1. monoclinic HfO₂, Rh incorporated on the Hf sublattice, charge +2, spin 3/2, about C1 symmetry, nucleus: Hf with 7 O at 2.02 to 2.27 Å, 3.88 Å from the atom with the most spin: r2SCAN on HSE06 geometries (remark: hardly checked against measurements for such a metal; a lower, rearranged state exists; the isotropic part lacks core polarization) isotropic ¹⁷⁷Hf hyperfine coupling a -5.24 MHz, axial ¹⁷⁷Hf hyperfine coupling b (A∥ = a + 2b) -0.18 MHz